Simulation summary

At the MACE-MPA-0 (machine-learned potential) level, trigonal Al₂AsInSb₂ (P3m1, #156) (remark: without LO-TO splitting) shows an ω_max(Γ) of 299 cm-1. According to r²SCAN, trigonal F₆Li₂Sn (P-31m, #162) has an average lattice thermal conductivity at 300 K of 5.016 W/mK, a κ_L along the c axis at 300 K of 6.236 W/mK and a Tr(κ_L)/3 at 300 K with zero isotopic mass variance of 5.039 W/mK. At the r²SCAN level, ScTaO4 (I-4m2) (-1.5% uniaxial strain along [001]) shows a calculated band-gap energy of 3.16 eV. At the HSE06+D3 level, NO2 (Im-3) (at 3 GPa) shows a calculated direct band gap of 4.487 eV. According to PBEsol, monoclinic AlB₃Ga₂N₂P₄ (Cm, #8) ((001) biaxial strain, ε_∥ = +1.5%, ε_⊥ = 0) (remark: without LO-TO splitting) has an ω_max(Γ) of 895 cm-1. At the HSE12 level, tetragonal Au₂BaGa₂ (I4/mmm, #139) shows a softest optical mode frequency at q = 0 (negative if unstable) of 55.91 cm-1. According to HSE06, Cs2RbPF6 (Fm-3m) has a volume per atom of 20.6 Å³ per atom. According to MGGAC, monoclinic O₂Sc (C2/m, #12) (uniaxial strain ε = +3% along [100]) has a calculated band-gap energy of 4.20 eV. At the PBEsol level, tetragonal Al₂LuY (P4/mmm, #123) shows an average DOS within approximately ±0.4 eV of the Fermi level of 0.436 states/eV per atom, a highest phonon frequency at q = 0 for the cell used in the calculation of 297.2 cm-1 and a ΔH_mix relative to YAl (Pm-3m) and LuAl (Pm-3m) of 7.049 meV atom⁻¹. At the HSE03 level, C54 TiGe2 (Fddd) (-1.5% uniaxial strain along [001]) shows a softest optical mode frequency at q = 0 (negative if unstable) of 93.03 cm-1. According to PBEsol, rhombohedral Au₂BaMg (R-3m, #166) has an average DOS within approximately ±0.2 eV of the Fermi level of 0.483 states/eV per atom, an avg. Fermi velocity v_F of 6.249 10⁵ m/s, an arithmetic mean of the Voigt and Reuss shear moduli of 22.26 GPa, a Hill Young's modulus E_H of 57.87 GPa, an elastic constant C11 of 92.31 GPa and an elastic constant C12 of 41.69 GPa. According to PBEsol, trigonal Al₈As₃P₄Sb (P3m1, #156) has an arithmetic mean of the Voigt and Reuss shear moduli of 38.96 GPa, a Hill Young's modulus E_H of 99.72 GPa, an elastic constant C11 of 133.4 GPa, an elastic constant C12 of 52.17 GPa and an elastic constant C13 of 38.82 GPa. At the M06-SX level, cubic AlBa₂NbO₆ (Fm-3m, #225) (uniaxial strain ε = +1% along [111]) shows a calculated direct band gap of 5.031 eV. At the PBEsol level, α-Ti (P6₃/mmc, #194) ((10-10) biaxial strain, ε_∥ = +1.5%, ε_⊥ = 0) shows a mean nearest-neighbour distance of 2.872 Å, a minimum first-shell coordination distance d_min of Ti of 2.872 Å and a longest Ti bond length in the first coordination shell of 2.946 Å. According to HSE06+D3(BJ), monoclinic GeSe₄Sn (C2/m, #12) ((100)-plane biaxial strain: +1.5%) has a calculated direct band gap of 0.933 eV. According to r2SCAN+rVV10, monoclinic Ge₃STe₂ (Cm, #8) (remark: doubtful) has a hole conductivity effective mass (directional harmonic mean) of 0.214 m_e. At the PET-OMat-S (machine-learned potential) level, orthorhombic GeHfO₄ (P2₁2₁2, #18) (remark: without LO-TO splitting) shows an ω_max(Γ) of 750 cm-1. According to PBEsol, tetragonal AgLaMgY (P4mm, #99) (remark: without LO-TO splitting) has an ω_max(Γ) of 216 cm-1. At the HSE06 level, rhombohedral CsF₂K (R-3m, #166) (cell parameters taken from RbKF₂) shows a mean nearest-neighbour distance of 2.713 Å and an average distance from the Cs site to its 6 nearest neighbors of 2.889 Å. At the PET-MAD-S 1.6 (machine-learned potential) level, orthorhombic AlBrH (Immm, #71) shows a volume per atom of 23.3 Å³ per atom. At the LDA level, CsScS2 (P63/mmc) shows a bulk modulus B_0 of 56 GPa. At the r²SCAN level, rhombohedral Al₄GaPSb₄ (R3m, #160) ((0001) biaxial strain, ε_∥ = +3%, ε_⊥ = 0) shows a mean nearest-neighbour distance of 2.622 Å, a minimum first-shell coordination distance d_min of P of 2.394 Å and a longest P bond length in the first coordination shell of 2.617 Å. At the HSE06 level, MgTiCuZn (F-43m) (remark: without LO-TO splitting) shows an ω_max(Γ) of 286 cm-1. At the PBEsol level, orthorhombic OPScSr (Pmc2₁, #26) shows a volume per atom of 23.0 Å³ per atom.